a regular C-C bond with added H near the interface of SiO2 on the polar faces of 4H-SiC (model 4) (1.1 Å into the 4H-SiC from interface 1, the Si face, (0001), of 4H-SiC against SiO2) was studied in HISS (remark: one site in one model; the passivant doesn't stay bonded at the defect; the defect moves or rebonds away from this site; not checked against measurements), where its energy change on passivation with the atomic chemical potential set by H₂ molecules and the Fermi level at the center of the 4H-SiC bandgap (negative if energy is released) equals 0.68 eV. Within HISS, V_O + 2 H near the amorphous SiO₂/amorphous InGaZnO₄ interface, model 2 (0.5 Å into the amorphous SiO2 from interface 2) (remark: one site in one model; includes a wider rearrangement of the stack; the passivant doesn't stay bonded at the defect; not checked against measurements) is found to have a reaction energy of passivation with H₂ as the atomic reservoir, EF at midgap of amorphous InGaZnO₄ (negative if exothermic) of -2.97 eV.